DFT results

When the point defect Ni_Al in α-aluminium oxide in #167 (charge -1, spin 1, about C3 symmetry, nucleus: Al with 6 O at 1.82 to 1.98 Å, 3.52 Å from the atom with the most spin, mean of 3 alike) is calculated with DFT-HSE06 (remark: the isotropic part lacks core polarization), the isotropic ²⁷Al HFCC is 1.25 MHz and the b(²⁷Al) = (A∥ − A_iso)/2 is 0.48 MHz. We ran r2SCAN on HSE06 geometries on the Si_Al-C_N associate in 2H-aluminum nitride (charge +1, spin 1/2, about Cs symmetry, nucleus: Al with 3 N at 1.87 to 1.91 Å and 1 C at 1.99 Å, 1.99 Å from the atom with the most spin, mean of 2 alike) (remark: the isotropic part lacks core polarization) and found that its isotropic ²⁷Al HFCC is -18.3 MHz and its b(²⁷Al) = (A∥ − A_iso)/2 is 3.14 MHz.